[r2SCAN] orthorhombic ThCr2B6 (Immm): calculated energy band gap = 0.0 eV
[r2SCAN] LiMg2Tl (Fm-3m): calculated energy band gap = 0.0 eV
[HSE06] Cs2Sr2W3O12 (P213): calculated energy band gap = 6.1 eV
[optB86b-vdW] monoclinic TlGe3TeI5 (P21/m): calculated energy band gap = 1.6 eV
[r2SCAN] tetragonal K2CaSiO4 (I-4): calculated energy band gap = 4.3 eV
[r2SCAN+rVV10] hexagonal Y2Zn3Si (P6/mmm): calculated energy band gap = 0.0 eV
[r2SCAN+rVV10] trigonal Li2ThN2 (P-3m1): calculated energy band gap = 2.6 eV
[HSE06] rhombohedral KZn4P3 (R-3m): calculated energy band gap = 1.2 eV